Relaxed structures from a DFT study of a Si vacancy near the interface of SiO2 on relaxed Si0.5Ge0.5(001)

They can include metastable forms and reference structures, such as a clean host or a free molecule. Learned potentials proposed many of the starting structures, and made any amorphous part.

A periodic cell (Ge47H4O72Si88, charge +2), relaxed in r2SCAN:
211
Lattice="11.1006 0 0 0 11.1006 0 0.0499 0.6202 30.3851" pbc="T T T"
O 10.504 5.425 0.245
O 10.953 0.363 0.345
O 5.346 9.119 0.417
O 3.513 10.927 0.438
Ge 6.619 1.101 0.509
Ge 1.692 7.286 0.489
Si 4.685 4.742 0.746
Si 9.922 10.274 0.786
Si 0.89 1.499 0.892
Si 6.632 6.207 0.853
Si 9.52 4.363 0.971
Si 5.855 8.263 1.72
Si 2.687 0.311 1.792
Ge 5.612 2.859 1.927
Si 2.825 5.7 1.903
Ge 0.082 8.528 1.907
Si 8.206 0.149 2.057
Ge 10.844 2.965 2.333
Si 8.195 5.485 2.47
Ge 4.22 7.156 3.209
Si 1.5 9.892 3.247
Ge 4.088 1.557 3.272
Si 1.44 4.353 3.34
Ge 9.708 7.145 3.347
Si 6.968 9.712 3.28
Ge 9.37 1.536 3.677
Si 6.907 3.958 3.692
Ge 5.588 0.132 4.583
Ge 0.037 0.111 4.723
Si 2.804 2.99 4.71
Ge 5.516 5.67 4.75
Ge 0.104 5.793 4.711
Si 2.907 8.595 4.686
Si 8.378 8.527 4.752
Ge 7.188 1.751 5.639
Ge 1.46 1.561 6.078
Si 4.125 4.345 6.133
Ge 6.997 7.099 6.084
Ge 1.544 7.211 6.102
Si 4.229 9.943 6.092
Si 9.741 9.883 6.121
Si 9.948 4.564 6.293
Si 8.387 0.263 7.36
Ge 5.681 2.988 7.37
Si 2.84 0.165 7.473
Ge 0.072 2.958 7.51
Si 2.811 5.734 7.515
Si 8.332 5.716 7.508
Ge 0.075 8.557 7.521
Ge 5.611 8.561 7.47
Ge 4.247 1.568 8.816
Si 7.021 9.985 8.789
Ge 9.719 1.569 8.868
Si 7.019 4.318 8.876
Si 1.471 4.386 8.899
Ge 4.197 7.148 8.869
Ge 9.767 7.124 8.89
Si 1.493 9.923 8.895
Si 2.871 2.999 10.217
Ge 5.594 5.71 10.248
Si 8.35 8.589 10.195
Si 8.389 2.978 10.268
Ge 0.03 5.681 10.298
Si 2.833 8.532 10.278
Ge 0.066 11.274 10.279
Ge 5.626 11.272 10.261
Si 4.181 4.364 11.64
Ge 7.003 7.159 11.619
Si 4.212 9.899 11.636
Si 9.723 9.889 11.608
Ge 1.505 1.62 11.652
Ge 7.036 1.595 11.678
Si 9.724 4.319 11.678
Ge 1.469 7.099 11.662
Ge 5.625 3.062 13.039
Si 8.348 5.712 12.997
Ge 11.087 8.495 12.984
Si 8.399 11.248 13.037
Si 2.877 11.277 13.004
Ge 0.073 3.017 13.092
Si 2.8 5.655 13.067
Ge 5.57 8.526 13.064
Si 1.419 9.898 14.251
Ge 4.28 1.593 14.402
Ge 9.726 7.021 14.415
Si 7.058 9.859 14.404
Ge 9.744 1.58 14.453
Si 6.97 4.481 14.473
Ge 4.106 7.099 14.451
Si 1.476 4.335 14.556
Si 2.645 8.527 15.71
Si 8.347 3.056 15.765
Si 8.396 8.476 15.777
Ge 0.105 11.218 15.764
Ge 5.741 11.263 15.794
Si 2.84 2.866 15.868
Ge 5.55 5.845 15.941
Ge 0.07 5.751 15.965
Ge 3.78 10.257 16.841
Si 2.037 0.847 16.964
Si 10.203 9.421 16.962
Si 7.163 1.591 17.141
Si 0.854 7.769 17.101
Si 4.247 4.255 17.198
Ge 9.835 4.157 17.32
Si 6.964 7.326 17.288
H 10.827 3.068 17.75
O 8.409 0.955 18.029
O 7.659 6.188 18.207
O 3.318 5.11 18.29
O 6.376 8.439 18.347
H 3.982 9.864 18.295
Si 5.497 2.633 18.4
O 9.792 9.861 18.495
O 1.86 0.73 18.619
O 1.065 7.654 18.746
O 4.371 1.508 18.815
Si 8.803 5.447 19.074
Si 8.899 11.026 19.185
O 0.899 5.155 19.396
Si 2.923 1.541 19.547
O 2.303 3.013 19.516
Si 2.4 4.593 19.53
O 9.857 6.575 19.591
O 6.107 3.195 19.785
Si 0.36 6.63 19.794
Si 6.529 9.129 19.816
O 7.539 10.385 19.786
O 9.803 0.678 20.31
O 5.071 9.641 20.334
O 8.089 4.779 20.372
Si 6.624 4.27 20.86
O 5.553 5.477 20.928
O 7.084 8.076 20.929
O 2.983 5.021 20.96
O 3.126 1.065 21.059
O 3.838 7.466 21.12
O 0.747 6.948 21.32
Si 4.145 5.946 21.562
Si 4.271 8.952 21.579
Si 10.354 11.378 21.792
O 2.96 9.771 22.02
O 9.959 9.821 21.96
O 0.851 11.483 22.045
Si 2.446 11.298 22.238
O 6.715 3.508 22.267
Si 6.819 8.083 22.537
O 5.367 8.788 22.787
O 9.589 1.162 22.9
Si 0.455 6.701 22.889
O 6.847 6.563 23.074
O 4.088 5.792 23.17
O 10.986 5.234 23.272
O 10.337 7.643 23.318
O 7.952 8.888 23.343
Si 9.555 9.026 23.299
O 2.964 0.661 23.696
O 1.805 6.971 23.743
Si 6.369 3.101 23.789
O 4.975 2.313 23.95
Si 9.081 1.863 24.262
O 7.489 2.055 24.269
O 9.791 3.284 24.39
Si 3.119 6.273 24.381
Si 10.055 4.845 24.542
Si 7.097 5.921 24.541
O 10.024 9.784 24.613
O 6.365 4.477 24.657
O 8.683 5.688 24.683
Si 3.92 1.404 24.77
O 2.734 4.991 25.278
O 3.898 7.338 25.314
O 9.426 1.007 25.586
O 3.004 2.405 25.649
O 6.511 6.971 25.641
O 4.632 11.485 25.832
O 10.857 5.111 25.922
Si 10.141 10.708 25.891
O 0.617 10.933 26.169
Si 3.12 3.85 26.341
Si 5.142 7.532 26.333
O 5.182 9.089 26.783
O 4.58 4.104 26.994
Si 4.447 10.498 27.113
O 9.476 9.981 27.186
O 2.861 10.295 27.376
Si 10.58 5.01 27.495
O 2.145 3.87 27.615
Si 1.417 10.964 27.566
O 4.938 6.639 27.679
O 9.081 5.516 27.875
O 1.461 1.38 28.093
O 10.776 3.483 28.05
Si 5.133 5.097 28.132
O 0.531 6.013 28.233
O 6.678 4.66 28.337
Si 1.154 2.916 28.431
O 5.009 11.101 28.541
Si 10.12 9.601 28.611
O 0.577 10.079 28.641
O 10.135 8.03 28.948
Si 7.969 5.322 29.02
Si 0.139 6.961 29.479
O 4.389 4.948 29.576
H 7.388 2.264 29.672
O 7.477 6.699 29.775
O 9.29 10.35 29.791
O 1.391 3.075 30.034
O 8.6 4.354 30.187
Si 5.027 11.196 30.167
H 2.772 8.909 30.368

A periodic cell (Ge47H4O72Si88, charge -3, net moment 1 μB), relaxed in r2SCAN:
211
Lattice="11.1006 0 0 0 11.1006 0 0.0499 0.6202 30.3851" pbc="T T T"
O 10.612 5.267 0.13
O 3.382 0.068 0.36
O 10.932 0.387 0.364
Ge 6.636 1.127 0.535
O 5.117 9.294 0.528
Ge 1.694 7.344 0.56
Si 4.692 4.82 0.708
Si 6.557 6.403 0.662
Si 9.835 10.375 0.911
Si 9.477 4.426 0.959
Si 0.747 1.546 1.076
Si 5.832 8.37 1.69
Si 2.66 0.4 1.85
Ge 5.652 2.963 1.863
Si 2.86 5.731 1.909
Ge 0.112 8.644 1.949
Si 8.274 0.422 2.214
Si 8.172 5.808 2.223
Ge 10.568 2.942 2.533
Ge 4.336 7.122 3.217
Si 7.061 9.792 3.199
Ge 4.166 1.625 3.266
Si 1.419 4.333 3.259
Ge 9.776 7.207 3.342
Si 1.61 9.903 3.32
Si 7.04 4.196 3.415
Ge 11.079 0.236 4.423
Ge 8.733 2.876 4.429
Si 2.985 8.518 4.641
Ge 5.603 11.178 4.561
Si 2.801 2.995 4.682
Ge 5.625 5.635 4.715
Ge 0.122 5.756 4.692
Si 8.424 8.582 4.725
Ge 7.187 1.458 5.884
Ge 1.451 1.477 5.984
Ge 1.573 7.149 6.049
Si 9.885 9.921 6.019
Si 4.195 4.304 6.082
Si 9.841 4.334 6.055
Ge 7.085 7.084 6.054
Si 4.251 9.89 6.069
Ge 5.736 2.924 7.338
Ge 0.137 2.952 7.427
Si 8.44 5.661 7.438
Ge 0.121 8.533 7.447
Ge 5.666 8.52 7.441
Si 2.86 11.244 7.423
Si 8.466 11.203 7.403
Si 2.86 5.679 7.455
Ge 4.276 1.532 8.788
Ge 9.779 1.551 8.812
Si 1.522 4.307 8.842
Si 7.077 4.298 8.816
Ge 4.225 7.102 8.826
Ge 9.801 7.082 8.831
Si 7.093 9.877 8.817
Si 1.53 9.885 8.855
Si 8.431 2.949 10.213
Si 2.913 2.96 10.191
Ge 0.087 5.64 10.231
Ge 5.635 5.661 10.198
Si 2.874 8.502 10.235
Si 8.414 8.504 10.201
Ge 0.099 11.241 10.232
Ge 5.678 11.226 10.219
Ge 1.545 1.572 11.616
Ge 7.082 1.561 11.64
Si 4.218 4.322 11.612
Si 9.762 4.294 11.627
Ge 1.504 7.057 11.621
Ge 7.043 7.091 11.602
Si 4.248 9.866 11.597
Si 9.757 9.861 11.586
Ge 0.025 8.463 12.948
Ge 0.109 2.987 13.045
Ge 5.67 3.04 13.008
Si 2.835 5.617 13.031
Si 8.383 5.655 12.967
Ge 5.612 8.497 13.03
Si 2.906 11.229 12.956
Si 8.435 11.213 13.005
Si 1.451 9.862 14.224
Ge 4.304 1.565 14.366
Ge 9.771 1.557 14.42
Ge 9.744 6.996 14.39
Ge 4.127 7.075 14.42
Si 7.085 9.839 14.387
Si 1.507 4.301 14.525
Si 7.008 4.444 14.462
Si 8.367 3.015 15.748
Si 2.667 8.499 15.696
Ge 0.141 11.193 15.734
Si 2.867 2.848 15.842
Si 8.421 8.455 15.766
Ge 5.775 11.247 15.777
Ge 0.098 5.73 15.933
Ge 5.573 5.816 15.907
Ge 3.806 10.239 16.819
Si 2.065 0.827 16.939
Si 10.233 9.403 16.94
Si 7.179 1.569 17.129
Si 0.871 7.742 17.082
Si 4.265 4.233 17.157
Ge 9.847 4.132 17.281
Si 6.971 7.303 17.261
H 10.824 3.065 17.801
O 8.415 0.972 18.089
O 7.647 6.182 18.234
O 3.342 5.083 18.292
H 3.984 9.852 18.283
Si 5.51 2.63 18.356
O 6.384 8.404 18.366
O 9.82 9.855 18.493
O 1.88 0.721 18.616
O 4.402 1.498 18.83
O 1.069 7.622 18.754
Si 8.803 5.404 19.04
Si 8.917 11.003 19.182
O 0.909 5.117 19.411
Si 2.948 1.524 19.53
Si 2.419 4.574 19.515
O 2.325 2.995 19.571
O 9.852 6.528 19.599
O 6.075 3.203 19.778
Si 0.354 6.593 19.776
Si 6.547 9.1 19.813
O 7.571 10.345 19.812
O 9.807 0.633 20.349
O 8.083 4.758 20.37
O 5.094 9.62 20.362
Si 6.61 4.269 20.837
O 5.552 5.492 20.944
O 2.979 5.032 20.955
O 7.097 8.065 20.958
O 3.144 1.04 21.053
O 3.838 7.467 21.2
O 0.709 6.908 21.323
Si 4.14 5.93 21.584
Si 4.294 8.956 21.613
Si 10.364 11.366 21.826
O 2.986 9.778 22.066
O 9.998 9.812 22.051
O 0.863 11.488 22.062
Si 2.462 11.309 22.246
O 6.664 3.521 22.263
Si 6.835 8.083 22.559
O 5.396 8.809 22.819
O 9.603 1.163 22.934
Si 0.422 6.646 22.884
O 6.844 6.565 23.094
O 4.066 5.722 23.191
O 10.921 5.188 23.268
O 10.339 7.614 23.357
O 7.969 8.879 23.378
Si 9.575 9.008 23.377
O 2.952 0.695 23.706
O 1.778 6.896 23.73
Si 6.33 3.12 23.786
O 4.924 2.362 23.985
O 7.439 2.041 24.221
Si 9.029 1.84 24.286
Si 3.095 6.231 24.398
O 9.725 3.265 24.461
Si 10.026 4.828 24.581
Si 7.081 5.937 24.572
O 6.366 4.485 24.668
O 8.667 5.698 24.713
O 10.026 9.728 24.716
Si 3.881 1.437 24.811
O 2.7 4.991 25.342
O 3.873 7.353 25.258
O 9.289 0.942 25.595
O 6.473 7.01 25.634
O 2.936 2.416 25.681
O 4.611 11.515 25.845
O 10.871 5.106 25.916
Si 10.078 10.696 25.984
O 0.531 11.045 26.236
Si 5.085 7.555 26.324
Si 3.077 3.845 26.422
O 5.092 9.113 26.769
O 4.572 4.082 26.973
Si 4.387 10.539 27.152
O 9.442 9.97 27.278
O 2.787 10.371 27.332
Si 10.596 5.094 27.512
O 4.85 6.627 27.618
Si 1.357 11.04 27.634
O 2.158 3.874 27.73
O 9.085 5.593 27.807
O 10.782 3.577 28.089
Si 5.13 5.097 28.109
O 0.552 6.146 28.149
O 1.412 1.447 28.166
O 6.697 4.726 28.188
Si 1.116 2.974 28.583
O 4.936 11.134 28.555
Si 10.094 9.62 28.736
O 0.551 10.107 28.671
Si 7.942 5.425 28.947
O 10.137 8.046 29.044
O 4.402 4.943 29.53
O 7.377 6.835 29.545
Si 0.2 6.983 29.515
H 7.34 2.253 29.631
O 9.263 10.394 29.869
O 8.525 4.48 30.132
O 1.267 3.129 30.177
Si 4.928 11.361 30.212
H 2.751 8.928 30.323

A periodic cell (Ge47H4O72Si88, charge +2), relaxed in HSE06:
211
Lattice="11.1006 0 0 0 11.1006 0 0.0499 0.6202 30.3851" pbc="T T T"
O 10.48 5.452 0.249
O 10.947 0.352 0.365
O 5.349 9.113 0.422
Ge 6.618 1.092 0.498
Ge 1.683 7.281 0.49
O 3.52 10.917 0.45
Si 4.684 4.748 0.761
Si 9.921 10.265 0.801
Si 0.888 1.491 0.883
Si 6.627 6.202 0.874
Si 9.515 4.377 0.975
Si 5.853 8.261 1.725
Si 2.685 0.311 1.79
Ge 5.614 2.849 1.918
Si 2.821 5.7 1.907
Ge 0.082 8.523 1.914
Si 8.194 0.144 2.056
Ge 10.85 2.974 2.323
Si 8.198 5.486 2.483
Ge 4.218 7.156 3.208
Si 1.498 9.897 3.246
Ge 4.085 1.56 3.271
Si 1.444 4.353 3.345
Si 6.966 9.707 3.282
Ge 9.705 7.151 3.357
Ge 9.358 1.545 3.66
Si 6.911 3.943 3.682
Ge 5.581 0.125 4.574
Ge 0.029 0.12 4.723
Si 2.809 2.995 4.711
Ge 5.522 5.664 4.747
Ge 0.116 5.807 4.704
Si 2.907 8.602 4.684
Si 8.377 8.534 4.757
Ge 7.171 1.732 5.653
Ge 1.463 1.564 6.073
Si 4.125 4.35 6.132
Ge 6.997 7.101 6.08
Ge 1.549 7.219 6.106
Si 4.226 9.946 6.092
Si 9.74 9.888 6.121
Si 9.994 4.613 6.341
Si 8.39 0.266 7.354
Ge 5.685 2.997 7.363
Si 2.84 0.168 7.469
Ge 0.085 2.954 7.518
Si 2.816 5.741 7.511
Si 8.327 5.726 7.514
Ge 0.079 8.568 7.516
Ge 5.61 8.563 7.465
Ge 4.25 1.573 8.809
Si 7.024 9.987 8.78
Ge 9.718 1.572 8.869
Si 7.023 4.32 8.875
Si 1.479 4.394 8.898
Ge 9.774 7.133 8.889
Ge 4.198 7.153 8.867
Si 1.497 9.929 8.893
Si 2.877 3.006 10.21
Ge 5.597 5.715 10.241
Si 8.351 8.597 10.188
Si 8.391 2.985 10.264
Ge 0.037 5.688 10.295
Si 2.836 8.54 10.272
Ge 0.07 11.279 10.274
Ge 5.631 11.276 10.252
Ge 1.51 1.627 11.646
Si 4.184 4.369 11.633
Ge 7.006 7.164 11.613
Si 4.214 9.905 11.627
Si 9.723 9.895 11.6
Ge 7.038 1.599 11.671
Si 9.726 4.327 11.671
Ge 1.474 7.106 11.658
Ge 5.629 3.07 13.028
Si 8.351 5.717 12.988
Ge 11.089 8.503 12.975
Si 2.883 11.283 12.995
Si 8.405 11.253 13.024
Ge 0.075 3.026 13.082
Si 2.806 5.661 13.058
Ge 5.571 8.533 13.056
Si 1.424 9.906 14.24
Ge 4.284 1.6 14.392
Ge 9.744 1.588 14.44
Ge 9.728 7.029 14.404
Ge 4.105 7.107 14.446
Si 7.063 9.867 14.39
Si 1.479 4.346 14.544
Si 6.975 4.483 14.463
Si 2.638 8.536 15.702
Ge 0.112 11.228 15.744
Si 8.351 3.059 15.757
Si 8.398 8.485 15.762
Ge 5.746 11.271 15.78
Si 2.843 2.876 15.85
Ge 5.555 5.849 15.928
Ge 0.069 5.758 15.951
Ge 3.781 10.269 16.824
Si 2.042 0.861 16.943
Si 10.205 9.435 16.941
Si 7.161 1.6 17.134
Si 0.845 7.777 17.091
Si 4.247 4.258 17.183
Ge 9.846 4.155 17.305
Si 6.974 7.325 17.272
H 10.839 3.065 17.732
O 8.392 0.97 18.041
O 7.686 6.19 18.175
O 3.32 5.111 18.273
O 6.384 8.428 18.334
H 3.983 9.874 18.28
Si 5.489 2.638 18.381
O 9.794 9.886 18.468
O 1.857 0.753 18.594
O 1.044 7.657 18.735
O 4.362 1.514 18.783
Si 8.807 5.438 19.057
Si 8.897 11.031 19.178
O 0.907 5.162 19.384
Si 2.921 1.551 19.526
O 2.312 3.024 19.512
Si 2.407 4.602 19.516
O 9.855 6.556 19.596
O 6.086 3.192 19.772
Si 0.356 6.629 19.788
Si 6.534 9.12 19.799
O 7.549 10.368 19.774
O 9.799 0.672 20.311
O 8.076 4.763 20.338
O 5.076 9.634 20.309
Si 6.621 4.254 20.846
O 2.987 5.038 20.942
O 5.554 5.459 20.943
O 7.078 8.069 20.917
O 3.132 1.07 21.033
O 3.859 7.469 21.13
O 0.737 6.948 21.314
Si 4.149 5.945 21.563
Si 4.283 8.962 21.565
Si 10.37 11.389 21.787
O 2.975 9.784 22.002
O 9.983 9.837 21.979
O 0.867 11.496 22.025
O 6.732 3.485 22.246
Si 2.46 11.309 22.218
Si 6.818 8.092 22.523
O 5.38 8.818 22.77
O 9.621 1.18 22.899
Si 0.456 6.712 22.885
O 6.83 6.581 23.074
O 4.073 5.785 23.168
O 10.979 5.251 23.274
O 10.354 7.663 23.327
O 7.959 8.89 23.314
Si 9.557 9.035 23.301
O 2.978 0.673 23.676
O 1.804 6.972 23.739
Si 6.39 3.089 23.77
O 5.009 2.285 23.939
Si 9.11 1.876 24.259
O 7.519 2.061 24.261
O 9.809 3.298 24.39
Si 3.113 6.273 24.379
Si 10.049 4.861 24.54
Si 7.087 5.921 24.528
O 6.369 4.47 24.626
O 9.972 9.78 24.636
O 8.671 5.69 24.666
Si 3.936 1.401 24.756
O 2.732 4.997 25.284
O 3.896 7.334 25.311
O 9.456 1.027 25.585
O 3.036 2.418 25.627
O 6.5 6.957 25.638
O 4.621 11.477 25.829
O 10.831 5.135 25.927
Si 10.13 10.712 25.898
O 0.613 10.891 26.159
Si 3.124 3.853 26.337
Si 5.137 7.528 26.328
O 5.176 9.085 26.775
O 4.57 4.117 27.011
Si 4.44 10.491 27.109
O 9.46 10.015 27.205
O 2.856 10.289 27.376
Si 10.564 5.011 27.496
O 2.135 3.852 27.599
Si 1.409 10.948 27.554
O 4.939 6.646 27.679
O 9.07 5.511 27.893
O 10.767 3.48 28.033
O 1.437 1.37 28.057
Si 5.127 5.109 28.145
O 0.517 6.002 28.244
Si 1.139 2.902 28.409
O 6.667 4.664 28.358
O 5 11.086 28.541
Si 10.115 9.61 28.614
O 0.572 10.079 28.641
O 10.136 8.035 28.926
Si 7.96 5.321 29.038
Si 0.125 6.965 29.473
O 4.387 4.973 29.59
H 7.396 2.256 29.664
O 7.469 6.692 29.799
O 9.292 10.339 29.809
O 1.375 3.047 30.011
O 8.595 4.355 30.202
Si 5.025 11.183 30.165
H 2.769 8.898 30.367

A periodic cell (Ge47H4O72Si88, charge +1, net moment 1 μB), relaxed in HSE06:
211
Lattice="11.1006 0 0 0 11.1006 0 0.0499 0.6202 30.3851" pbc="T T T"
O 10.464 5.445 0.244
O 10.938 0.349 0.361
O 5.344 9.103 0.421
O 3.511 10.908 0.45
Ge 6.611 1.089 0.515
Ge 1.679 7.276 0.513
Si 4.684 4.739 0.775
Si 9.916 10.261 0.813
Si 0.88 1.483 0.893
Si 6.626 6.193 0.891
Si 9.51 4.367 0.986
Si 5.849 8.253 1.731
Si 2.678 0.304 1.796
Ge 5.612 2.845 1.938
Si 2.82 5.689 1.92
Ge 0.071 8.517 1.93
Si 8.191 0.138 2.067
Ge 10.85 2.97 2.33
Si 8.194 5.473 2.497
Ge 4.218 7.15 3.219
Ge 4.077 1.549 3.277
Si 6.96 9.697 3.287
Si 1.495 9.892 3.256
Si 1.433 4.357 3.357
Ge 9.713 7.129 3.374
Ge 9.357 1.544 3.671
Si 6.923 3.918 3.708
Ge 5.575 0.115 4.582
Ge 0.032 0.12 4.732
Si 2.797 2.984 4.714
Ge 0.089 5.768 4.744
Si 2.898 8.59 4.695
Ge 5.531 5.658 4.753
Si 8.37 8.519 4.758
Ge 7.176 1.745 5.624
Ge 1.448 1.569 6.094
Si 4.12 4.346 6.127
Si 9.807 4.42 6.143
Ge 7.009 7.081 6.099
Ge 1.523 7.194 6.086
Si 4.222 9.937 6.094
Si 9.736 9.881 6.118
Si 8.394 0.273 7.351
Ge 5.689 3.003 7.363
Si 2.838 0.168 7.469
Ge 0.07 3.005 7.491
Si 2.808 5.741 7.508
Si 8.388 5.713 7.493
Ge 0.076 8.557 7.516
Ge 5.617 8.558 7.464
Ge 4.248 1.581 8.804
Ge 9.738 1.59 8.844
Si 7.028 9.992 8.777
Si 7.042 4.341 8.852
Si 1.47 4.378 8.881
Ge 9.745 7.136 8.881
Ge 4.195 7.15 8.86
Si 1.492 9.925 8.887
Si 2.878 3.02 10.207
Si 8.396 2.989 10.246
Ge 5.603 5.717 10.229
Si 8.362 8.608 10.19
Ge 5.63 11.281 10.245
Ge 0.038 5.698 10.273
Si 2.836 8.541 10.268
Ge 0.068 11.285 10.263
Ge 1.512 1.632 11.635
Si 4.192 4.372 11.628
Ge 1.47 7.103 11.647
Ge 7.008 7.171 11.604
Si 4.214 9.909 11.621
Si 9.721 9.911 11.601
Ge 7.044 1.607 11.659
Si 9.73 4.335 11.654
Ge 5.636 3.076 13.022
Si 8.353 5.722 12.979
Ge 5.573 8.537 13.05
Ge 11.093 8.509 12.965
Si 2.883 11.287 12.989
Si 8.407 11.266 13.024
Ge 0.077 3.032 13.07
Si 2.81 5.668 13.051
Si 1.425 9.909 14.235
Ge 4.288 1.607 14.384
Ge 9.746 1.599 14.435
Ge 9.729 7.036 14.395
Ge 4.106 7.114 14.441
Si 7.064 9.874 14.384
Si 1.479 4.351 14.535
Si 6.98 4.487 14.458
Si 2.64 8.541 15.701
Ge 0.114 11.235 15.739
Si 2.843 2.881 15.844
Si 8.355 3.066 15.756
Si 8.4 8.491 15.758
Ge 5.747 11.276 15.775
Ge 0.071 5.767 15.944
Ge 5.558 5.855 15.922
Ge 3.782 10.276 16.822
Si 2.044 0.866 16.939
Si 10.209 9.441 16.936
Si 7.163 1.604 17.128
Si 0.846 7.782 17.088
Si 4.248 4.264 17.174
Ge 9.845 4.165 17.301
Si 6.976 7.331 17.267
H 10.837 3.08 17.747
O 8.387 0.977 18.051
O 7.684 6.205 18.188
O 3.326 5.108 18.28
O 6.384 8.435 18.335
H 3.979 9.884 18.28
Si 5.491 2.646 18.37
O 9.798 9.892 18.468
O 1.86 0.76 18.596
O 1.045 7.66 18.737
O 4.368 1.523 18.788
Si 8.81 5.444 19.055
Si 8.9 11.034 19.177
O 0.912 5.165 19.391
Si 2.926 1.555 19.525
O 2.311 3.026 19.531
Si 2.41 4.603 19.52
O 9.858 6.559 19.607
O 6.086 3.205 19.764
Si 0.359 6.632 19.787
Si 6.538 9.122 19.798
O 7.558 10.366 19.785
O 9.803 0.674 20.314
O 8.08 4.769 20.342
O 5.083 9.639 20.316
Si 6.624 4.258 20.841
O 2.99 5.042 20.946
O 7.077 8.068 20.918
O 3.14 1.068 21.033
O 5.558 5.464 20.952
O 3.862 7.472 21.134
O 0.74 6.95 21.317
Si 4.151 5.948 21.567
Si 4.289 8.964 21.568
Si 10.377 11.394 21.788
O 2.981 9.786 22.009
O 9.988 9.844 21.987
O 0.874 11.497 22.025
O 6.731 3.481 22.24
Si 2.468 11.312 22.219
Si 6.82 8.091 22.522
O 5.383 8.817 22.775
O 9.636 1.19 22.901
Si 0.458 6.713 22.886
O 6.834 6.581 23.076
O 4.074 5.789 23.172
O 10.982 5.254 23.282
O 10.357 7.666 23.328
O 7.961 8.891 23.311
Si 9.558 9.037 23.305
O 2.983 0.677 23.678
O 1.806 6.975 23.741
Si 6.396 3.087 23.765
O 5.017 2.281 23.938
Si 9.117 1.879 24.261
O 7.527 2.061 24.254
O 9.811 3.303 24.399
Si 3.114 6.275 24.384
Si 7.089 5.921 24.531
O 6.375 4.468 24.622
Si 10.053 4.867 24.551
O 9.964 9.777 24.644
O 8.674 5.695 24.669
Si 3.942 1.403 24.761
O 2.729 5 25.288
O 3.896 7.337 25.315
O 9.46 1.027 25.585
O 3.043 2.426 25.624
O 6.497 6.956 25.639
O 4.625 11.481 25.835
O 10.832 5.142 25.936
Si 10.13 10.71 25.906
O 0.615 10.886 26.155
Si 3.126 3.857 26.344
Si 5.138 7.529 26.335
O 5.179 9.088 26.771
O 4.573 4.127 27.011
Si 4.443 10.492 27.118
O 9.461 10.018 27.212
O 2.856 10.286 27.367
Si 10.566 5.013 27.509
O 2.137 3.85 27.603
Si 1.41 10.947 27.553
O 4.939 6.649 27.684
O 9.07 5.508 27.899
O 1.44 1.372 28.041
O 10.77 3.477 28.029
Si 5.131 5.111 28.155
O 6.672 4.667 28.349
O 0.521 5.999 28.253
Si 1.14 2.899 28.415
O 4.997 11.083 28.547
Si 10.118 9.608 28.624
O 0.574 10.081 28.639
O 10.143 8.032 28.918
Si 7.96 5.318 29.049
Si 0.128 6.963 29.488
O 4.392 4.97 29.594
H 7.379 2.245 29.67
O 7.464 6.686 29.807
O 9.293 10.334 29.813
O 1.374 3.035 30.012
O 8.592 4.345 30.204
Si 5.022 11.179 30.18
H 2.758 8.889 30.368
